{"compound": "diamond cubic silicon", "space_group": "Fd3̄m", "system": "substitutional Gd (Gd_Si), each chemical potential set to the energy per atom of the pure element", "method": "HSE06 hybrid DFT", "remark": "not converged with the cell's size; the guest's 4f shell is frozen; not checked against measurements", "energy of defect formation with the Fermi level at the gap centre [eV]": 2.57, "stable charge state q at midgap EF [e]": 0.00, "formation energy (charge +1, Fermi level at VBM) [eV]": 2.12, "formation energy (charge 0, Fermi level at VBM) [eV]": 2.57}
{"compound": "Pt2Mo-type VNi2", "space_group": "Immm", "system": "(101) top surface, current in that plane and perpendicular to [010], single crystal with fully diffuse surfaces", "method": "r2SCAN + a Boltzmann size-effect model", "remark": "not checked against measurements; its bulk resistivity comes from a calculation that missed its lab check", "electrical resistivity as a 5 nm thin film at 295 K [uOhm cm]": 63.6, "electrical resistivity as a 10 nm thin film at 295 K [uOhm cm]": 51.6, "electrical resistivity as a 20 nm thin film at 295 K [uOhm cm]": 45.4}
{"compound": "single gas-phase pair of neutral Ar and Ru atoms", "system": "most stable electronic state found, E = 0 for the dissociated atoms", "method": "scalar-relativistic r2SCAN", "remark": "not checked against measurements", "interaction potential at an internuclear distance of 0.25 Å [eV]": 8451.2, "interaction potential at an internuclear distance of 0.3 Å [eV]": 5605.8, "interaction potential at an internuclear distance of 0.35 Å [eV]": 3888.4, "interaction potential at an internuclear distance of 0.4 Å [eV]": 2701.1, "interaction potential at an internuclear distance of 0.45 Å [eV]": 1934.1, "interaction potential at an internuclear distance of 0.5 Å [eV]": 1425.2}
{"compound": "amorphous phase of In-Ga-Zn-O with 4:1:1 cation stoichiometry", "system": "O atom (bonded to 2 In and 1 Ga; 1.56 Å from the defect) at interstitial H (charge -1; as a hydroxyl; nearest metals In at 2.4 Å, In at 2.4 Å, In at 2.5 Å, In at 2.9 Å and Ga at 3.0 Å)", "method": "HSE06 on r2SCAN geometries", "remark": "such values missed their lab check; a learned potential made the glass; metals trap two of the electrons, and in HSE06 such forms are almost never as stable as charge +1; includes a lasting rearrangement of the glass", "¹⁷O C_Q [MHz]": 4.28}